Computed values

| crystal | case | functional | remark | adsorption energy ΔE_ads (exothermic negative) [eV] |
|---|---|---|---|---|
| SiH(CH3)3 on Mo(110) in the presence of preadsorbed acac (2.3 ligands/nm²) | 1.75 nm² cell, acac: acetylacetonate | optB88-vdW//rev-vdW-DF2 | the same calculation in rev-vdW-DF2 missed its lab check on clean surfaces; the layer has a lower arrangement that the search missed | -0.60 |